Crystal; Symmetry; Case; Method; Remark; Result
YHBrI; -; V_Y^0 in a sheet, 36-atom simulation cell; vdW-DF2; doubtful: differences from other cells or methods may come from unequal k-meshes, smearings or other settings; largest spin moment on one atom 0.202 μB
AgCuInGaSe4; I-4, No. 82; -; hybrid DFT (HSE06); -; "theoretical widest gap near the Fermi level 1.004 eV; theoretical gap between filled and empty levels 1.004 eV"
Y3PtIn5; P31m, No. 157; Ge_In (9-fold site), site fraction 1/15; DFT (r2SCAN); -; density of states within about 0.4 eV of the Fermi level 0.310 states/eV per atom
Co2Ni; I4/mmm, No. 139; -; MEAM (force field); without LO-TO splitting; highest zone-center phonon 280 cm-1
Pd2In; C2/m, No. 12; -; DFT (r2SCAN); -; density of states within about 0.2 eV of the Fermi level 0.276 states/eV per atom
calcium nitride hydride(1 1 0) surface; Fd-3m, No. 227; 8.8 Å thick film; TASK; -; ionization potential 1.71 eV
ScZrZn2; Fm-3m, No. 225; -; HSE12s; -; density of states within about 0.4 eV of the Fermi level 0.620 states/eV per atom
Cs2NaScH6; -; (110)-oriented film, ≈9 Å thick, H → I substitution at the outermost H sites; DFT (r2SCAN); -; work function 3.01 eV